Computed values

the (114)[1-10] symmetric tilt GB of C11b MoSi2 with an interstitial B solute (lowest-energy site, one solute atom per 0.81 nm²) was studied in r²SCAN, where its distance between the boron solute and its closest silicon neighbor equals 1.97 angstrom, its distance between the boron solute and its closest molybdenum neighbor equals 2.26 angstrom, its Bader charge of the boron solute equals -1.65 e and its Voronoi polyhedral volume of the B solute atom equals 10.3 Å^3.